First-principles data

a single Cu adatom on Mo(110) with Mn in a quarter of its top layer was studied in r2SCAN+rVV10 (remark: not checked against measurements; the added element's arrangement is assumed), where its hopping diffusion barrier E_hop along the lowest-barrier direction equals 0.369 eV.